Calculated properties

PBEsol predicts that Ru adatom on Ru(0001) at a B step with a triangular microfacet and W at every third edge site (remark: the added element's arrangement is assumed) has an energy at the step's foot relative to the terrace of -0.771 eV.
RPBE gives a single Mo adatom at a close-packed step, with Cu in every second site of its edge, of Mo(110) (remark: the adatom is metastable, as it's lower once it enters or rearranges the surface; the added element's arrangement is assumed) an energy at the step's foot relative to the terrace of -0.552 eV.
r2SCAN+rVV10 gives a single Ir adatom at a B step (with a triangular microfacet) of Ir(111) an energy at the step's foot relative to the terrace of -1.239 eV.
r2SCAN+rVV10 gives a single Re adatom at an A-type step on Re(0001) an energy at the step's foot relative to the terrace of -1.183 eV.